We ran r2SCAN with a full core hole on an O atom (neighbours Ga at 1.83 Å (which has 4 O), Zn at 1.89 Å (4 O), Ga at 1.90 Å (5 O)) in amorphous Ga-Zn oxide (Ga:Zn = 1:1) (defect-free, quenched sample 4, 1 eV broadening, energy scale calibrated to ZnO's measured peak) (remark: not checked against measurements; a learned potential made the glass) and found that its peak cross-section of the O K-edge absorption (1st of 5 peaks) is 0.92 Mb, its peak cross-section of the O K-edge absorption (2nd of 5 peaks) is 0.85 Mb, its peak cross-section of the O K-edge absorption (3rd of 5 peaks) is 1.02 Mb, its peak cross-section of the O K-edge absorption (4th of 5 peaks) is 0.68 Mb and its peak cross-section of the O K-edge absorption (5th of 5 peaks) is 0.45 Mb.
When Pt(i) diffusion in diamond (carbon) (path: the lowest for long-range travel, charge 0) is calculated with HSE06 (remark: a rival form or path lies close; the same calculation in r2SCAN missed its lab check), the lowest principal value of the saddle's elastic dipole less the ground state's orientation average (positive if it expands the crystal) is -18.7 eV, the middle principal value of the saddle's elastic dipole less the ground state's orientation average (positive if it expands the crystal) is -4.4 eV and the highest principal value of the saddle's elastic dipole less the ground state's orientation average (positive if it expands the crystal) is 32.8 eV.
When the reaction of H3O⁺(aq) with the V2O5 model cluster VO(OH)2-OVO(OH)2 that hydrolyzes the V–O bond (hydrolysis reaction, 3 additional explicit waters, etchant concentration 1 mol/L) is calculated with ωB97M-V/SMD//B3LYP-D4 (remark: this method missed its lab check; includes the metal's uptake of water; the metal may hold too few waters; forms with a further bridge, which can be much lower, were left out), the electronic energy of the reactant complex relative to the separated reactants is -45.4 kJ/mol, the electronic energy of the transition state relative to the separated reactants (V-O breaks) is -15.9 kJ/mol and the electronic energy of the product complex relative to the separated reactants is -28.6 kJ/mol.
We ran HSE06 on a Cd-for-Si substitution in α-quartz silicon dioxide (P3221) (charge +2, spin 2, about C2 symmetry, nucleus: Si with 4 O at 1.60 to 1.63 Å, 3.44 Å from the atom with the most spin, mean of 2 alike) (remark: a lower, rearranged state exists; the ground state is unsure; the isotropic part lacks core polarization) and found that its isotropic ²⁹Si hyperfine coupling a is 0.95 MHz and its axial ²⁹Si hyperfine coupling b (A∥ = a + 2b) is -0.15 MHz.
We ran r2SCAN+rVV10 on one N2 molecule in amorphous GeO2 (at one cell's lowest site, centred 2.89 Å from the nearest atom of the undisturbed glass, closest contact N to O 2.94 Å, at rest) (remark: a learned potential made the glass) and found that its Bader charge of the molecule is -0.01 e, its bond length in the molecule is 1.112 Å, its largest displacement of an atom of the glass is 0.10 Å and its strain energy of the glass is 0.01 eV.
We ran rev-vdW-DF2 on the reaction Rh(acac)(CO)2* → Rh(acac)(CO)* + CO* on Rh(211) precovered with 7.3 CO per nm² (1.78 nm² cell, acac: acetylacetonate) (remark: this method missed its lab check on clean surfaces' barriers) and found that its activation barrier from the adsorbed reactant is 0.17 eV and its energy of the transition state relative to the gas-phase reactant is -2.18 eV.
We ran r2SCAN+rVV10 on the band of the symmetric C-H stretch of CH3 bonded to Si (one mode per cell) at the reacting site after the step SiH3CH3(g) → SiH3* + CH3* (at two bonded surface atoms (bare Si and bare Si)) on H-terminated Si(110) (apart from the reaction site) (cell covering 1.3 square nanometres) (remark: the product may have lower forms) and found that its harmonic wavenumber is 3016 cm-1, its anharmonic wavenumber (Morse estimate) is 2887 cm-1 and its harmonic wavenumber with D in place of H is 2164 cm-1.
When a Nb-for-Hf substitution complexed with a Zr-for-Hf substitution in monoclinic hafnia (charge -1, spin 1, about C1 symmetry, nucleus: Zr with 7 O at 1.99 to 2.28 Å, part of the defect, 3.92 Å from the atom with the most spin) is calculated with DD-PBE0 on HSE06 geometries (remark: not checked against measurements), the quadrupole coupling eQVzz/h of ⁹¹Zr is -30.5 MHz.
When the reaction PH3(g) → PH2* + H* (dissociative adsorption; PH2 goes to the In atom and H to the As atom) at a threefold atom at the trench's edge and the dimer atom that it bears (bare In and bare As) on clean InAs(001)-β2(2×4) (cell cross-section 2.96 nm² parallel to the surface) is calculated with HSE06-D3(BJ)//r2SCAN+rVV10 (remark: not checked against measurements), the adsorption energy before reaction (negative if bound) is -0.80 eV and the reaction energy (from the separated reactants to the product) is -0.76 eV.
When MoH2Cp2 adsorbed on Mo(110) precovered with 6.8 O per nm² (1.75 nm² cell) is calculated with RPBE//rev-vdW-DF2 (remark: the same calculation in rev-vdW-DF2 missed its lab check on clean surfaces; an adsorbate's ring lies on the surface, and has nearly left its metal; an adsorbed state may be short-lived; it may split as it lands), the change in adsorption energy from the clean surface (positive if weaker) is 0.88 eV.
We ran r2SCAN with a full core hole on an O atom (neighbours In at 2.19 Å (which has 6 O), In at 2.20 Å (6 O), In at 2.24 Å (6 O), In at 2.36 Å (6 O), In at 2.46 Å (6 O)) in amorphous oxide with a metal composition of In:Ga:Zn = 4:1:1 (undefected host, quenched structure no. 6, broadening width 1 eV, energies corrected to reproduce the experimental peak in ZnO) (remark: not checked against measurements; a learned potential made the glass) and found that its peak cross-section of the O K-edge absorption (1st of 2 peaks) is 1.33 Mb and its peak cross-section of the O K-edge absorption (2nd of 2 peaks) is 1.12 Mb.
We ran DD-PBE0 on HSE06 geometries on interstitial Mo in wurtzite GaN (P63mc) (charge +1, spin 1/2, about C3v symmetry, nucleus: Ga with 4 N at 1.82 to 2.20 Å and 1 Mo at 2.30 Å, 2.3 Å from the atom with the most spin, mean of 3 alike) and found that its quadrupole coupling eQVzz/h of ⁶⁹Ga is -80.9 MHz and its net spin on the atom (in its Voronoi cell) is 0.004 electrons.
When an O atom (bonded to 3 Ga; 2.43 Å from the defect) at interstitial H (charge -1; as H on metal; nearest metals Ga at 1.6 Å, Ga at 1.7 Å, Ga at 2.7 Å, Ga at 3.1 Å and Ga at 3.1 Å) in amorphous In-Ga oxide (In:Ga = 1:5) is calculated with r2SCAN (remark: not checked against measurements; a learned potential made the glass; usually not the lowest form at this charge; without the cell's charged background, about 0.2 eV higher per unit of positive charge; with the core hole its sign may differ), the initial-state O 1s binding-energy shift (relative to its element's mean in the defect-free film) is 0.00 eV and the initial-state O 1s binding-energy shift (relative to the same atom without the defect) is -0.39 eV.
When the encounter complex of RhCl(PF3) and HF en route to the oxidative-addition product RhHClF(PF3) in the gas phase (triplet state) is calculated with PBE0-D3(BJ)//ωB97X-D3(BJ) (remark: not checked against measurements), the enthalpy at 298 K relative to the separated reactants is -43.4 kJ/mol.
We ran binary-encounter-Bethe (BEB) theory on G0W0 levels//ωB97X-D3(BJ) on gaseous AlFI2 (name: fluorodiiodoaluminium) (remark: not checked against measurements) and found that its total electron-impact ionization cross section at 100 eV is 12.9 Å², its total electron-impact ionization cross section at 200 eV is 9.64 Å², its total electron-impact ionization cross section at 500 eV is 5.45 Å² and its total electron-impact ionization cross section at 1000 eV is 3.25 Å².
We ran r2SCAN on a Be-for-Al substitution complexed with a Si-for-Al substitution in wurtzite aluminum nitride (most stable geometry for each charge state) (remark: not checked against measurements) and found that its lowest principal value of the elastic dipole (positive if it expands the crystal) (charge 0) is -10.9 eV, its middle principal value of the elastic dipole (positive if it expands the crystal) (charge 0) is -9.9 eV and its highest principal value of the elastic dipole (positive if it expands the crystal) (charge 0) is -9.1 eV.